DFT results

PBEsol ΔSCF on r2SCAN+rVV10 geometries run on Mo(110), with half a layer of O in threefold hollows (2×1), C atom (in C4H10Ga; bonded to 2 H, C and Ga; one of 2 alike) of reacted GaEt3 (split into C4H10Ga (on O) and C2H5 (on Mo)), coverage 0.89 per nm² (remark: its lab check passed, but had no case like this; other products may be lower) finished: C 1s BE (vs. E_F, one-point calibration to experiment) = 284.08 eV
HSE06 on r2SCAN geometries run on amorphous In-Ga oxide (In:Ga = 3:1), H atom (neighbours In at 1.87 Å (which has 5 O), In at 1.92 Å (5 O); nearest O at 2.31 and 2.58 Å) at an O vacancy holding one H (charge 0; as H on metal; the missing O was bonded to 4 In; nearest metals In at 1.9 Å, In at 2.0 Å, In at 2.4 Å, In at 3.8 Å and In at 3.8 Å) (remark: a learned potential made the glass; it may ionize in a larger cell; this form is never the stable one in HSE06) finished: integrated s spin density within the atom's PAW sphere = 0.005 electrons
r2SCAN+rVV10 run on 1L-GeS in the SnS-type phase, relaxed from an initially polar configuration at a biaxial strain of -2% (remark: not checked against measurements) finished: E_VBM(Γ) − E_vac (top side) = -5.258 eV, conduction band minimum at Γ relative to the top vacuum level = -3.496 eV
r2SCAN+rVV10 run on Pca2_1 ZrO₂ (011) slab in vacuum (6 cation layers), 1 O²⁻ relocated to the positive face from the negative face for every 76 Å², 1 by 2 surface cell, polar direction parallel to c (remark: not checked against measurements) finished: surface stress along the 5.27 Å cell edge (tensile positive) = -0.80 N/m, surface stress component perpendicular to the 5.27 Å axis (positive in tension) = 5.05 N/m, abs. shear surface stress (along the 5.27 Å cell axis) = 0.54 N/m
ωB97M-V/SMD//B3LYP-D4 run on the aqueous cleavage of the Si-O bond of SiF3-OSi(NH2)3 (a cluster model of silicon oxynitride) by HF2⁻, 3 further explicit waters, etchant at 1 mol/L, associative path (remark: this method missed its lab check) finished: gas-phase electronic contribution to ΔG‡ at 25 °C = -24.5 kJ/mol, continuum solvation component of the Gibbs free energy barrier at 25 °C = 89.5 kJ/mol, zero-point vibrational energy (ZPVE) contribution to the Gibbs energy of activation at 25 °C = -4.9 kJ/mol, thermal contribution to the activation enthalpy (excluding zero-point energy) at 25 °C = -0.6 kJ/mol, contribution of the entropy of activation to ΔG‡ at 25 °C (−TΔS‡) = -1.4 kJ/mol
LAK on r2SCAN geometries run on amorphous In-Ga-Zn oxide (In:Ga:Zn = 10:1:1), In atom (neighbours O at 2.05, 2.15, 2.17, 2.17 and 2.25 Å; nearest metal Ga at 3.09 Å; 4.56 Å from the defect) at an O vacancy (charge +1; the missing O was bonded to 2 In and 1 Ga; nearest metals Ga at 2.0 Å, In at 2.3 Å, In at 2.7 Å, Zn at 3.6 Å and Ga at 3.8 Å) (remark: not checked against measurements; a learned potential made the glass; the isotropic part lacks core polarization; this form is never the stable one in HSE06) finished: ¹¹⁵In Fermi contact hyperfine coupling = 153 MHz, smallest-magnitude principal value of the ¹¹⁵In hyperfine tensor = 151 MHz, middle eigenvalue of the In-115 hyperfine matrix (ordered by magnitude) = 152 MHz, largest-magnitude eigenvalue of the In-115 hyperfine matrix = 157 MHz
transition-state theory on rev-vdW-DF2//r2SCAN+rVV10 run on amorphous HfO2 with 6.7 OH per nm², bis(cyclopentadienyl)dimethylhafnium adsorbed on a full inhibitor layer of acetylacetone (enol) (bound by Hacac + OH* → C5H7O2* + H2O; 3.3 per nm²), less one molecule per cell,, 1.19 nm² cell (remark: not checked against measurements; one patch of a glass that a learned potential made; with estimated vibrations) finished: log10 k_des (k_des in s⁻¹) for desorption of the intact molecule at 150 °C = 12.7
B2GP-PLYP-D3(BJ)//ωB97X-D3(BJ) run on the gas-phase ion-pair formation e⁻ + Cu(NH2)(acac) → Cu(acac)⁺ + NH2⁻ + e⁻, acac: acetylacetonato (remark: not checked against measurements) finished: thermochemical threshold at 0 K = 9.43 eV
optB88-vdW//rev-vdW-DF2 run on reaction HBr* → Br* + H* on Si-terminated C54-TiSi2(111) precovered with 8.8 Br per nm², 1.36 nm² of surface per periodic cell (remark: not checked against measurements; the surface itself rearranges; an adsorbed state may be short-lived; the layer has a lower arrangement that the search missed; the search may have missed a lower arrangement of the layer; may include a further rebuilding of the surface; the layer is metastable) finished: reaction energy with each species adsorbed separately = -1.08 eV
r2SCAN ΔSCF on r2SCAN+rVV10 geometries run on (0001) surface of β-Si₃N₄ with NH₂ and NH coverages of 6.0 and 6.0 nm⁻², O atom (in C5MoO5; bonded to C; 5.4 Å above the adsorbate-free surface's top heavy atom) of the adsorbed product of the step Mo(CO)6 → Mo(CO)5* + CO, adsorbed at a surface density of 0.67 × 10¹⁴ per cm² (remark: not checked against measurements; the product may have lower forms) finished: core-level O 1s binding-energy shift (relative to O bonded to C in gaseous hexacarbonylmolybdenum) = -3.14 eV, initial-state part of the O 1s shift (relative to O bonded to C in gaseous hexacarbonylmolybdenum) = -2.31 eV, final-state (screening) part of the O 1s shift (relative to O bonded to C in gaseous hexacarbonylmolybdenum) = -0.83 eV
HSE06 ΔSCF on r2SCAN geometries run on wurtzite GaN in P6₃mc, #186, nearest-neighbor B(Ga)–O(N) pair, charge +1, atom: O with 3 Ga at 1.92 to 1.93 Å, part of the defect (remark: such values missed their lab check) finished: O 1s binding energy minus that of oxygen substituting for nitrogen in charge state +1 = -0.90 eV
RPBE run on Mo self-diffusion along the coincidence interface of Mo(110) with Ti(0001), commensurate 15:14 supercell, rotated 0.4°, with Ti strained 1.4%/-0.6% (remark: the same calculation in r2SCAN missed its lab check; an idealized interface; metastable, as the host can rebuild around the defect) finished: Mo vacancy formation energy = 2.44 eV
LAK on r2SCAN geometries run on amorphous indium gallium oxide with an atomic In:Ga ratio of 1:5, Ga atom (neighbours O at 1.83, 1.84 and 1.89 Å; nearest metal Ga at 2.82 Å; 3.1 Å from the defect) with the most spin in its sphere at an O vacancy holding one H (charge 0; as H on metal; the missing O was bonded to 3 Ga; nearest metals Ga at 1.8 Å, Ga at 2.0 Å, Ga at 2.7 Å, Ga at 3.1 Å and Ga at 3.4 Å) (remark: a learned potential made the glass; this form is never the stable one in HSE06) finished: integrated s spin density within the atom's PAW sphere = 0.149 electrons, p component of the local spin magnetization in the PAW sphere = 0.115 electrons, spin-up minus spin-down d occupation in the atom's PAW sphere = 0.004 electrons
B2GP-PLYP-D3(BJ)//ωB97X-D3(BJ) run on gas-phase dissociation SiH3(OPh) → SiH3 + OPh (remark: not checked against measurements; spin-contaminated) finished: bond dissociation energy (BDE) at 0 K = 4.11 eV
PBE0-D3(BJ)//ωB97X-D3(BJ) run on ionizing collision of an electron with a free Ge(SiCl₃)Cl₃ molecule producing Ge(SiCl₃)Cl₂ + Cl⁺ + 2e (remark: not checked against measurements) finished: thermochemical threshold at 0 K = 16.75 eV
B2GP-PLYP-D3(BJ)//ωB97X-D3(BJ) run on the gas-phase dissociation B(OH) → B + OH (remark: not checked against measurements) finished: bond dissociation energy (BDE) at 0 K = 6.68 eV
HSE06-D3(BJ)//r2SCAN+rVV10 run on clean β2(2×4)-reconstructed GaAs(001), reaction As4(g) → As4* (adsorption of a growth species), cell cross-section 2.55 nm² parallel to the surface (remark: not checked against measurements) finished: adsorbate binding energy E_b (negative if bound) = -1.42 eV
rev-vdW-DF2 run on Ru(0001) with adsorbed CH₃C(O)NC finished: q_Bader(ads) = -0.81 e, adsorption-induced work function change at a coverage of one adsorbate per 1.02 nm² = -0.43 eV, highest unscaled harmonic adsorbate frequency ω_max = 3071 cm-1
r2SCAN-D4/SMD//B3LYP-D4 with no outer waters run on reaction [CoCl(H₂O)₅]²⁺(aq) + Cl⁻(aq) ⇌ [CoCl₂(H₂O)₄]⁺(aq) + H₂O (remark: the same calculation in ωB97M-V/SMD missed its lab check; the method's mean absolute error on like measurements is 8.8 log units; a closed shell was kept, though an open one is lower) finished: log₁₀ K_bind (25 °C) = 11.1
PBEsol run on wurtzite MgO with 4 Be for Mg in 16 formula units, most favorable arrangement found, no external stress (remark: not checked against measurements; the wurtzite cell's phonons weren't tested) finished: energy relative to the rock-salt phase = -18.2 meV per formula unit
r2SCAN-D4//ωB97X-D3(BJ) run on gas-phase dissociation Ta(NtBu)(NEt2)3 → Ta(NEt2)3 + NtBu (remark: not checked against measurements) finished: bond dissociation energy (BDE) at 0 K = 6.18 eV
RPBE on rescaled PBEsol geometries run on Cu in Fm3̄m, #225, solute element Si at the (111)-oriented free surface, close-packed A step (square microfacet), unreconstructed vicinal (557) surface, terrace width 12.4 Å, one Si per 7.6 Å of step length (remark: not checked against measurements; sensitive to the k-mesh; the binding is too near zero to tell its sign) finished: terrace-to-step segregation energy (lowest-energy site on each, positive for enrichment at steps) = -0.01 eV, step energy change Δβ per unit length (Si moved from terrace to step) = 1 meV/Å, log10 of the step-to-terrace site occupancy ratio (most stable site of each, dilute Boltzmann estimate at 25 °C) = -0.2, log10 of the step-to-terrace site occupancy ratio (most stable site of each, dilute Boltzmann estimate at 200 °C) = -0.1, log10 of the step-to-terrace site occupancy ratio (most stable site of each, dilute Boltzmann estimate at 400 °C) = -0.1
transition-state theory on rev-vdW-DF2//r2SCAN+rVV10 run on methylated amorphous SiO2 (a model of SiOCH), with 2.8 Si-CH3 and 1.4 OH per nm², reaction OH* + BuCCH → C6H9* + H2O (BuCCH = 1-hexyne), 1.45 nm² cell, gas at 10 Pa (remark: this method missed its lab check on sticking probabilities; one patch of a glass that a learned potential made; the slab may have a lower form; with estimated vibrations) finished: log10 of the net turnover frequency in s⁻¹ at 150 °C, neglecting competing reactions = -18.6, log10 of the net turnover frequency in s⁻¹ at 250 °C, neglecting competing reactions = -15.3, log10 of the net turnover frequency in s⁻¹ at 350 °C, neglecting competing reactions = -13.0, log10 of the net turnover frequency in s⁻¹ at 450 °C, neglecting competing reactions = -11.3
r2SCAN-D4/SMD//B3LYP-D4 run on aqueous cleavage of the Si-O bond of Si(OH)2-O in the ring Si(OH)2O(SiH2O)4 (a cluster model of SiO2) by H3PO4, with 3 extra explicit water molecules and 1 M etchant, via an associative route (remark: this method missed its lab check) finished: G(reactant complex) − G(separated reactants) at 25 °C = 0.9 kJ/mol, ΔG of the first intermediate (adduct) vs. separated reactants at 25 °C = 44.3 kJ/mol, Gibbs free energy of the second transition state (H transfer) relative to the separated reactants at 25 °C = 58.0 kJ/mol, Gibbs free energy of the second intermediate (adduct) relative to the separated reactants at 25 °C = 57.5 kJ/mol, free energy of the third transition state (Si-O bond breaking) with respect to the isolated reactants at 25 °C = 61.3 kJ/mol, relative Gibbs energy of the post-reaction complex (25 °C, separated reactants as zero) = 13.1 kJ/mol